DFT results

gaseous SiCl2(NHtBu), name: (tert-butylamido)dichlorosilicon | ωB97X-D3(BJ) | energy of zero-point vibrations: 3.893 eV
gaseous ReH⁺, sextet, cation of: rhenium monohydride | ωB97X-D3(BJ) | energy of zero-point vibrations: 0.131 eV | harmonic vibrational frequency: 2118 cm⁻¹